We ran r²SCAN on $\mathrm{V_{Nb}}^{×}$ in triclinic NbTi$_{2}$N$_{3}$ in P$\bar{1}$ (24-atom host supercell, chemical potentials taken from the elemental phases) (remark: doubtful: it includes the strain energy of another functional's geometry) and found that its formation energy is 0.87 eV.
We ran GGA-PBEsol on orthorhombic LiNaH$_{4}$N$_{2}$ in Fdd2 (remark: doubtful) and found that its hole mass (harmonic mean over directions) is 1.182 m_e.